Simulation summary

α-Al2O3 in R-3c, Te on O's site, net spin 1 μB at charge +3 and 0 μB at charge +2, in a metastable form at charge +2 by HSE06 (remark: one charge is never the lowest (negative U); such values missed their lab check) => ΔE_rel at q = +3, initial geometry q = +2 1.49 eV, Huang–Rhys factor in charge state +3, starting from the geometry of charge state +2 36, effective phonon frequency ħΩ for charge state +3 in the +3/+2 configuration coordinate diagram 34 meV, ΔE_rel at q = +2, initial geometry q = +3 1.52 eV, Huang–Rhys factor in charge state +2, starting from the geometry of charge state +3 40, effective phonon frequency ħΩ for charge state +2 in the +3/+2 configuration coordinate diagram 31 meV